Y2Se3 [C2/m, #12], neutral selenium monovacancy (site 1 of 2), periodic cell with 30 atoms by SCAN+rVV10 (remark: doubtful: the moment doesn't fit the electron count, so bands are partly filled on this k-mesh) -> M_tot per cell 0.990 μ_B, largest on-site spin moment 0.110 μ_B
Al2GeS [I-42d, #122], substitutional arsenic on the germanium site, substituted fraction x = 1/8 by DFT-HSE06 (remark: doubtful) -> M_tot per cell 0.000 μ_B, largest on-site spin moment 0.000 μ_B